amorphous In-Ga-Zn-O (In:Ga:Zn = 1:4:1), O atom (bonded to 2 Ga and 1 Zn; 3.32 Å from the defect) at interstitial H (charge -1; as a hydroxyl; nearest metals Ga at 2.5 Å, In at 2.7 Å, In at 2.8 Å, In at 3.2 Å and Ga at 3.2 Å) by r²SCAN (remark: such values missed their lab check; a learned potential made the glass; metals trap two of the electrons, and in HSE06 such forms are almost never as stable as charge +1) → quadrupole coupling C_Q of ¹⁷O 3.84 MHz, field-gradient asymmetry η 0.59